{"formula": "Au1 P1 Rb1 S1 Se2", "sg": "C2/m, no. 12", "xc": "r2SCAN+rVV10", "formation enthalpy [eV atom⁻¹]": -0.61}
{"formula": "LaIr3Pd2 intermetallic", "sg": "P6/mmm, no. 191", "xc": "r²SCAN", "Pd 4d electron count per atom (filled states)": 9.1, "barycentre of the filled part of the Pd 4d band referenced to the Fermi energy [eV]": -3.40}